Within HSEsol, Cd3Hg2Se5 [R3m, #160] is found to have a computed lowest direct band-gap energy E_dir of 0.525 eV.
Within r2SCAN, Ba2MnB2O6 [C2/m, #12] (remark: not the ground state) is found to have an average volume per atom of 13.0 A^3/atom.
A Cd dopant on a Zn site (Cd_Zn) in MgAgZn [P-6m2, #187] (1-in-12 replacement) was studied in HSE06 (remark: doubtful: it includes the strain energy of another functional's geometry), where its substitutional energy equals 0.09 eV.
Within vdW-DF3-opt1, the (110) surface of Hf2Zr2TiN5 [I4mm] (9.0 Å film) is found to have an electronic DOS in a window of about ±0.2 eV centered on the Fermi energy of 0.469 states/eV per atom.